Simulation summary

Compound & Symmetry & System & Theory & Remark & Distance between the Ru-Al neighbours that the load stretches most (at 12.5% tensile strain) [Å] \\
\hline
RuAl & Pm-3m & under a constant hydrostatic pressure of 8 GPa, in tension along [111], other stresses relaxed, stress and strain counted from the hydrostatic state & r2SCAN & run without spin, though a magnetic state lies lower at the highest stress & 2.872 \\